## kesterite Ag<sub>2</sub>Se<sub>4</sub>SiZn
r2SCAN results
magnetization M: 0.00 μ_B/atom